(101)-oriented α-cristobalite SiO2 with 4.9 single surface silanol groups per square nanometer, etch step (*O)SiF3 + HF(g) + NH3(g) → *OH + NH3(g) + SiF4(g) (HF breaking the last Si-O back bond, with NH3 as the proton's relay), lateral cell size: 1.63 nm² | r2SCAN+rVV10 (remark: not checked against measurements; a proton is already shared or passed in the adsorbed state) | co-adsorption energy of the two reactant molecules (negative if bound): -1.87 eV